Simulation summary

When ZrTiIr4Cu2 (space group P4/mmm) (+1% biaxial strain in the (100) plane) is calculated with r²SCAN, the lattice constant c is 14.80 Å, the density is 14.77 g/cm³, the mean distance to the nearest neighbour is 2.679 Å, the shortest distance from Zr to its first shell of neighbours is 2.742 Å, the longest distance from Zr to its first shell of neighbours is 2.805 Å and the strain normal to the (100) plane is -1.076 %.